At the DD-r2SCAN level, Auᵢ in α-alumina (net magnetization 1 μB (q = +2), 0 μB (q = +1)) (remark: the same atoms are lower as another defect; it has rearranged away from the named sites) shows a transition level above valence band (+2/+1) of 3.90 eV and a transition level below conduction band (+2/+1) of 6.25 eV.

At the r2SCAN level, Siᵢ in quartz (silica) (P3₂21, #154) (spin magnetic moments of 0 and 1 μB in charge states +4 and +3, respectively, metastable in charge state +3) (remark: one charge is never the lowest (negative U); an unsure charge correction; this method missed its lab check) shows a transition level above valence band (+4/+3) of 2.15 eV and a transition level below conduction band (+4/+3) of 4.46 eV.

At the HSE06 level, Clᵢ in 2H-tungsten diselenide (remark: a lower state may be missing; this method missed its lab check) shows a transition level above valence band (+1/-1) of 0.17 eV and a transition level below conduction band (+1/-1) of 1.34 eV.

According to r2SCAN, Tiᵢ in silicon-I (net magnetization 3 μB (q = +1), 2 μB (q = 0)) (remark: this level is far from its measurements; this method missed its lab check) has a transition level above valence band (+1/0) of 0.69 eV and a transition level below conduction band (+1/0) of 0.08 eV. In the lab, Si (Fd-3m) shows a defect level above the valence band of 0.89 eV (for Ti, donor (0/+), interstitial) and a defect level below the conduction band of 0.27 eV (for Ti, single donor, interstitial Ti).

At the r2SCAN with HSE06 band edges level, Ni(Ga) in ordered Ga₀.₁₂₅Al₀.₈₇₅N (Cm, #8) (atomically ordered alloy) (remark: less sure for a partly filled d or f shell; the host's gap may be too narrow; this method missed its lab check) shows a transition level above valence band (+1/0) of 0.69 eV, a transition level below conduction band (+1/0) of 4.54 eV, a transition level above valence band (0/-1) of 2.60 eV, a transition level below conduction band (0/-1) of 2.62 eV, a transition level above valence band (-1/-2) of 4.81 eV and a transition level below conduction band (-1/-2) of 0.42 eV.

According to r2SCAN+rVV10+SOC, Y_Mo point defect in suspended monolayer 2H-MoTe₂ (remark: such values missed their lab check) has a transition level above valence band (0/-1) of 0.46 eV, a transition level below conduction band (0/-1) of 0.57 eV, a transition level relative to the vacuum level (0/-1) of -4.48 eV, a transition level above valence band (-1/-2) of 1.12 eV, a transition level below conduction band (-1/-2) of -0.08 eV and a transition level relative to the vacuum level (-1/-2) of -3.83 eV.

According to r2SCAN with HSE06 band edges + a polaron self-interaction correction, Cu(Cd) in zinc blende cadmium sulfide (remark: less sure for a partly filled d or f shell; this method missed its lab check) has a transition level above valence band (0/-1) of 1.45 eV and a transition level below conduction band (0/-1) of 0.66 eV. As measured, CdS (P63mc) has a defect level above the valence band of 1100 meV, or 1.1 eV (for Cu, acceptor).

At the dielectric-dependent range-separated hybrid r2SCAN level, an adatom of Se on free-standing monolayer SnSe (puckered) (remark: one charge is never the lowest in HSE06 (negative U); such values missed their lab check) shows a transition level above valence band (0/-1) of 1.41 eV, a transition level below conduction band (0/-1) of 0.78 eV, a transition level relative to the vacuum level (0/-1) of -3.67 eV, a transition level above valence band (-1/-2) of 1.36 eV, a transition level below conduction band (-1/-2) of 0.83 eV and a transition level relative to the vacuum level (-1/-2) of -3.72 eV.

According to DD-RSH-CAM, P on C's site in C (Fd-3m) (remark: this method missed its lab check) has a transition level above valence band (+1/0) of 4.78 eV and a transition level below conduction band (+1/0) of 0.77 eV. Experimentally, C (diamond, Fd-3m) has a defect level below the conduction band of 0.56 eV (for P, donor, optical excitation energy, spectrally resolved photoconductivity) and a defect level below the conduction band of 0.6 eV (for P, donor).

At the HISS level, F on C's site next to a vacancy of Si in 4H-SiC (P63mc) (on the hexagonal site of Si and the quasi-cubic site of C, net spin 2 μB at charge +1 and 1 μB at charge 0, in a metastable form at charge 0) (remark: this method missed its lab check) shows a transition level above valence band (+1/0) of 2.07 eV and a transition level below conduction band (+1/0) of 1.61 eV.

At the DD-r2SCAN level, Cr on B's site in BN (F-43m) (in its lowest form at each charge) (remark: not checked against measurements) shows a transition level above valence band (+1/0) of 3.11 eV, a pressure coefficient of the transition level's height above the valence band (+1/0) of 7 meV/GPa and a pressure coefficient of the transition level's depth below the conduction band (+1/0) of -3 meV/GPa.

According to r2SCAN with HSE06 band edges, interstitial Ta in β-Ga2O3 (C2/m) (remark: a lower state may be missing; spin-orbit coupling matters here, and is left out; less sure for a partly filled d or f shell; an unsure finite-size correction; the host's gap may be too narrow) has a transition level above valence band (+5/+3) of 2.78 eV and a transition level below conduction band (+5/+3) of 1.41 eV.

According to HSE06, O(Sb) in aluminum antimonide (AlSb) (F4̄3m, #216) (remark: spin-orbit coupling matters here, and is left out; this method missed its lab check) has a transition level above valence band (+1/-1) of 0.72 eV and a transition level below conduction band (+1/-1) of 1.03 eV.

At the HSE06 level, a vacancy of Ga next to a vacancy of O in InGaZnO4 (P2/m) (with its cations ordered, in its lowest form at each charge) (remark: not checked against measurements) shows a transition level above valence band (0/-1) of 1.15 eV, a pressure coefficient of the transition level's height above the valence band (0/-1) of -4 meV/GPa and a pressure coefficient of the transition level's depth below the conduction band (0/-1) of 27 meV/GPa.

At the HSE06 level, interstitial Ti in zinc-blende ZnSe (F-43m) (remark: a lower state may be missing; less sure for a partly filled d or f shell; the host's gap may be too narrow; this method missed its lab check) shows a transition level above valence band (+2/+1) of 1.58 eV and a transition level below conduction band (+2/+1) of 0.84 eV.

According to HSE06, Ge(Zr) in monoclinic zirconia (net magnetization 1 μB (q = -1), 0 μB (q = -2)) (remark: one charge is never the lowest (negative U)) has a transition level above valence band (-1/-2) of 3.50 eV and a transition level below conduction band (-1/-2) of 1.79 eV.

At the DD-RSH-CAM + a hydrogenic model with r2SCAN's band mass level, S(P) in zinc blende indium phosphide (F4̄3m, #216) (remark: this method missed its lab check) shows a transition level above valence band (+1/0) of 1.45 eV and a transition level below conduction band (+1/0) of 0.00 eV. When InP (F-43m) is measured, the defect level below the conduction band is 7 meV, or 0.007 eV (for S, donor).

According to HSE06, P(Hf) in ordered Hf₀.₅Zr₀.₅O₂ (P1̄, #2) (atomically ordered alloy) (remark: the host's gap may be too narrow; this method missed its lab check) has a transition level above valence band (+1/-1) of 3.28 eV and a transition level below conduction band (+1/-1) of 2.17 eV.

At the rev-vdW-DF2 level, As_S point defect in suspended monolayer 1T-PtS₂ (remark: such values missed their lab check) shows a transition level above valence band (+1/0) of -0.10 eV, a transition level below conduction band (+1/0) of 1.86 eV, a transition level relative to the vacuum level (+1/0) of -6.66 eV, a transition level above valence band (0/-1) of 0.87 eV, a transition level below conduction band (0/-1) of 0.89 eV and a transition level relative to the vacuum level (0/-1) of -5.69 eV.

At the HSE06 level, interstitial C in monoclinic HfO2 (P21/c) (in its lowest form at each charge) (remark: not checked against measurements) shows a transition level above valence band (+2/+1) of 3.57 eV, a pressure coefficient of the transition level's height above the valence band (+2/+1) of -13 meV/GPa and a pressure coefficient of the transition level's depth below the conduction band (+2/+1) of 14 meV/GPa.

At the DD-RSH-CAM level, Sn(Ga) in zinc blende gallium phosphide (remark: a lower state may be missing; a charge may not be stable; this method missed its lab check) shows a transition level above valence band (+1/0) of 2.21 eV, a transition level below conduction band (+1/0) of 0.10 eV, a transition level above valence band (0/-1) of 2.27 eV and a transition level below conduction band (0/-1) of 0.04 eV. Experiment gives GaP (F-43m) a defect level below the conduction band of 0.065 eV (for Sn, donor, Ga site, optical or Hall).

At the r2SCAN+rVV10 on r2SCAN geometries level, Ru interstitial in a-In₂O₃ (ground-state site in each structural model, averaged over models) (remark: not checked against measurements; a learned potential made the glass; charge or spin leaves the guest in some cells; inside a band) shows a transition level above valence band (0/-1) of 2.66 eV.

According to dielectric-dependent range-separated hybrid r2SCAN, free-standing 2H-MoS₂ monolayer containing Y_Mo beside V_S (remark: such values missed their lab check) has a transition level above valence band (-1/-2) of 2.37 eV, a transition level below conduction band (-1/-2) of 0.38 eV and a transition level relative to the vacuum level (-1/-2) of -4.29 eV.

At the HSE06 level, Niᵢ in zinc blende aluminum phosphide (remark: a lower state may be missing; less sure for a partly filled d or f shell; this method missed its lab check) shows a transition level above valence band (+1/0) of 1.09 eV and a transition level below conduction band (+1/0) of 1.19 eV.